According to DFT-PBEsol, the band of the O-H stretch of weakly hydrogen-bonded OH bonded to Si (one mode per cell) at the reacting site before the step O-H* + RuCp2 → O-Ru(C5H5)* + CpH on (101)-oriented alpha-cristobalite SiO₂ with 4.9 Q3 Si-OH surface sites per nm² (cell area 1.6 nm²) (remark: such values missed their lab check in r2SCAN+rVV10) has a harm. freq. of 3493 cm⁻¹.
At the ωB97M-V//ωB97X-D3(BJ) level, the gas-phase dissociative electron attachment e⁻ + YCl3(OMe2) → YCl2(OMe2)⁻ (as loosely held pieces) + Cl (remark: not checked against measurements) shows a thermochemical reaction threshold ΔE(0 K) of 5.06 eV.
According to DFT-r2SCAN, an extra Sn atom in amorphous SiOₓ with x = 1.5 (charge 0, mean over cells' lowest sites) (remark: not checked against measurements; the glass is a bond-switching model) has a solution energy relative to bulk Sn of 2.37 eV and a solution energy with a gas-phase Sn atom as reference of -0.76 eV.
According to a collision-limit estimate on PBE0-D3(BJ), the gas-phase reaction [LaEt3]2 → 2 LaEt3 (remark: not checked against measurements) has a log10 of an upper bound on the high-pressure rate constant in s⁻¹ at 200 °C of -1.0, a log10 of an upper bound on the high-pressure rate constant in s⁻¹ at 300 °C of 2.4 and a log10 of an upper bound on the high-pressure rate constant in s⁻¹ at 400 °C of 4.8.
At the DFT-PBEsol level, the band of the umbrella of CH3 bonded to Ge (one mode per cell) at the reacting site after the step SiH3CH3(g) → SiH3* + CH3* (at the two atoms of one dimer (bare Ge and bare Ge)) on Si(001)-(2×1):H surface (termination intact outside the sites involved) (cell area 2.4 nm²) (remark: not checked against measurements; the product may have lower forms; rough, from few k-points) shows a sum of the two in-plane components of the infrared intensity per cell of 3.2 km/mol.
According to r²SCAN-D4//ωB97X-D3(BJ), the gas-phase ion-pair formation e⁻ + SnMe3(NMe2) → SnMe3⁺ + NMe2⁻ + e⁻ (remark: not checked against measurements) has a thermochemical reaction threshold ΔE(0 K) of 8.42 eV.
According to a mean-field microkinetic model on r²SCAN+rVV10//rev-vdW-DF2 (worse than guessing on published processes), thermal Ru ALD (precursor: Ru(DMPD)2, reactant gas: HCHO, substrate: Ru(0001)) (doses: 10 Pa for 2 s then 100 Pa for 10 s, with 5 s purges, dmpd: 2,4-dimethylpentadienyl) (remark: this model missed its lab check; the model has no sink for the precursor's carbon, so any that stays limits growth; no growth of Ru, with solid C favoured; that may be false, as this functional puts deposition too far uphill; not yet steady) has a net Ru deposition per ALD cycle at 200 °C of 0.027 atoms/nm².
At the HSE06-D3(BJ)//r²SCAN+rVV10 level, the reaction Mo(C6H6)2 → Mo(C6H6)* + C6H6 at a full inhibitor layer of bis(dimethylamino)dimethylsilane (bound by SiMe2(NMe2)2 + H* → SiC4H12N* + C2H7N; 1.8 per nm²), less one molecule per cell, on a-Al₂O₃ (7.2 OH/nm²) (1.11 nm² supercell) (remark: not checked against measurements; a structure isn't fully relaxed; one patch of a glass that a learned potential made; the slab has a lower form) shows a ΔEr for non-interacting reactants going to non-interacting products of 1.59 eV.